Simulation summary

At the r2SCAN-L level, a neutral missing scandium atom (VSc) in ScInGa$_2$N$_4$ [R$\bar{3}$m, rhombohedral] (pure-element reservoirs, 32-atom supercell) (remark: doubtful: it includes the strain energy of another functional's geometry) shows an E$_{form}$ of 8.30 eV.